compound, space group, case, method, result, expt.
LiTaPtZn, F-43m, -, r2SCAN, mean lattice thermal conductivity at 300 K 18.14 W/(m K); mean lattice thermal conductivity at 300 K with a single isotope of each element 18.85 W/(m K), -
AgAuAl2O4, "P-3m1, #164", 2/2 superlattice, PET-OMat-S (machine-learned potential), mean lattice thermal conductivity at 300 K 28.99 W/(m K); lattice thermal conductivity across the c axis at 300 K 32.30 W/(m K); lattice thermal conductivity along the c axis at 300 K 22.37 W/(m K); mean lattice thermal conductivity at 300 K with a single isotope of each element 29.14 W/(m K), -
ordered Sc0.25In0.25Ga0.5N, "P3m1, #156", at 4.5 gigapascals, PET-OMat-S (machine-learned potential), mean lattice thermal conductivity at 300 K 49.09 W/(m K); lattice thermal conductivity across the c axis at 300 K 60.78 W/(m K); lattice thermal conductivity along the c axis at 300 K 25.70 W/(m K); mean lattice thermal conductivity at 300 K with a single isotope of each element 51.26 W/(m K), -
zinc-blende InSb, "F-43m, #216", -, PET-OMat-S (machine-learned potential), mean lattice thermal conductivity at 300 K 10.91 W/(m K); mean lattice thermal conductivity at 300 K with a single isotope of each element 10.96 W/(m K), thermal conductivity = 0.166 W/(cm K) (298 K)